Computed values

Q: What does r2SCAN+rVV10 with HSE06 band edges give for I-42d CuGaS2(110) on Fm-3m MgO(100)?
A: The valence band discontinuity ΔE$_v$ (positive if higher in CuGaS$_2$) is 1.49 eV and the conduction band discontinuity ΔE$_c$ (positive if higher in CuGaS$_2$) is -3.02 eV.

Q: What does r2SCAN+rVV10 with HSE06 band edges give for P-4m2 Si3Ge(112) [diamond structure (110)] on F-43m ZnTe(110)?
A: The valence band discontinuity ΔE$_v$ (positive if higher in Si$_3$Ge) is 0.971 eV and the conduction band discontinuity ΔE$_c$ (positive if higher in Si$_3$Ge) is -0.238 eV.

Q: What does r2SCAN+rVV10 with HSE06 band edges give for the lanthanum copper oxysulfide (102)/strontium titanate (100) interface?
A: The valence band discontinuity ΔE$_v$ (positive if higher in LaCuOS) is 1.85 eV and the conduction band discontinuity ΔE$_c$ (positive if higher in LaCuOS) is 1.37 eV.

Q: What does r2SCAN+rVV10 with HSE06 band edges give for the potassium telluride (111)/ε-GaSe(0001) interface?
A: The valence band discontinuity ΔE$_v$ (positive if higher in K$_2$Te) is 1.03 eV and the conduction band discontinuity ΔE$_c$ (positive if higher in K$_2$Te) is 2.03 eV.

Q: What does r2SCAN+rVV10 with HSE06 band edges give for the potassium trisulfide (010)/monoclinic bismuth vanadate (010) interface?
A: The valence band discontinuity ΔE$_v$ (positive if higher in K$_2$S$_3$) is 1.57 eV and the conduction band discontinuity ΔE$_c$ (positive if higher in K$_2$S$_3$) is 0.797 eV.

Q: What does r2SCAN+rVV10 with HSE06 band edges give for the zinc metavanadate (10$\bar{1}$)/silicon(110) interface?
A: The valence band discontinuity ΔE$_v$ (positive if higher in ZnV$_2$O$_6$) is -2.36 eV and the conduction band discontinuity ΔE$_c$ (positive if higher in ZnV$_2$O$_6$) is 0.112 eV.

Q: What does r2SCAN+rVV10 with HSE06 band edges give for the CaCd$_2$Sb$_2$(0001)/barium oxide (100) interface?
A: The valence band discontinuity ΔE$_v$ (positive if higher in CaCd$_2$Sb$_2$) is 2.53 eV and the conduction band discontinuity ΔE$_c$ (positive if higher in CaCd$_2$Sb$_2$) is -0.121 eV.

Q: What does r2SCAN+rVV10 with HSE06 band edges give for the silicon carbide (110) [F$\bar{4}$3m]/hexagonal boron nitride (0001) interface?
A: The valence band discontinuity ΔE$_v$ (positive if higher in SiC) is 0.316 eV and the conduction band discontinuity ΔE$_c$ (positive if higher in SiC) is -2.98 eV.

Task: estimate the r2SCAN+rVV10 with HSE06 band edges result for the disilicon dinitride oxide (010)/tellurium trioxide (0001) interface, coincidence cell 3.
Answer: valence band discontinuity ΔE$_v$ (positive if higher in Si$_2$N$_2$O) 0.792 eV and conduction band discontinuity ΔE$_c$ (positive if higher in Si$_2$N$_2$O) 4.30 eV

Q: What does r2SCAN+rVV10 with HSE06 band edges give for the Sm$_2$O$_2$Te(101)/silicon(110) interface, coincidence cell 4 (remark: 4f levels left out)?
A: The valence band discontinuity ΔE$_v$ (positive if higher in Sm$_2$O$_2$Te) is 0.433 eV and the conduction band discontinuity ΔE$_c$ (positive if higher in Sm$_2$O$_2$Te) is 1.34 eV.

Task: estimate the r2SCAN+rVV10 with HSE06 band edges result for the zinc silicate (21$\bar{3}$1)/Bi$_2$GeTe$_4$(0001) interface.
Answer: valence band discontinuity ΔE$_v$ (positive if higher in Zn$_2$SiO$_4$) -2.18 eV and conduction band discontinuity ΔE$_c$ (positive if higher in Zn$_2$SiO$_4$) 2.33 eV

Q: What does r2SCAN+rVV10 with HSE06 band edges give for C2/c Ba2ZnO3(001) on Pm-3m BaSnO3(100)?
A: The valence band discontinuity ΔE$_v$ (positive if higher in Ba$_2$ZnO$_3$) is 0.556 eV and the conduction band discontinuity ΔE$_c$ (positive if higher in Ba$_2$ZnO$_3$) is 2.44 eV.

Q: What does r2SCAN+rVV10 with HSE06 band edges give for the magnesium metagermanate (110)/strontium oxide (100) interface?
A: The valence band discontinuity ΔE$_v$ (positive if higher in MgGeO$_3$) is -1.69 eV and the conduction band discontinuity ΔE$_c$ (positive if higher in MgGeO$_3$) is -1.88 eV.

Task: estimate the r2SCAN+rVV10 with HSE06 band edges result for the Ca$_3$SiO(100)/gallium phosphide (110) interface.
Answer: valence band discontinuity ΔE$_v$ (positive if higher in Ca$_3$SiO) 0.911 eV and conduction band discontinuity ΔE$_c$ (positive if higher in Ca$_3$SiO) -0.748 eV

Q: What does r2SCAN+rVV10 with HSE06 band edges give for the germanium monosulfide (100)/AlO$_2$H(100) interface?
A: The valence band discontinuity ΔE$_v$ (positive if higher in GeS) is 2.56 eV and the conduction band discontinuity ΔE$_c$ (positive if higher in GeS) is -3.60 eV.

Task: estimate the r2SCAN+rVV10 with HSE06 band edges result for the calcium selenide (100)/Ca$_2$AsI(10$\bar{1}$4) interface.
Answer: valence band discontinuity ΔE$_v$ (positive if higher in CaSe) -0.799 eV and conduction band discontinuity ΔE$_c$ (positive if higher in CaSe) -0.0574 eV